DFT results

We ran r2SCAN+SOC on the (10-10) surface of β-SrCN2 (R-3m) (3.4 Å film) and found that its ionization energy is 4.04 eV. When MgPdY (P-62m) is calculated with r2SCAN, the volume is 21.6 Å³/atom.